Computed values

zinc-blende GaAs [F-43m, #216], H(i) defect, charge 0, spin 1/2, about C3v symmetry, nucleus: As with 4 Ga at 2.44 to 2.45 Å, 8.54 Å from the atom with the most spin, mean of 3 alike
functional: HSE06
remark: this charge is never the stable one
quadrupole coupling constant e²qQ/h of ⁷⁵As: -7.71 MHz
electric field gradient asymmetry parameter: 0.27
net unpaired spin inside the atomic Voronoi polyhedron: 0.010 electrons
atomic s spin population ρs (PAW sphere): 0.002 electrons
l = 1 component of the spin population in the atom's PAW sphere: 0.004 electrons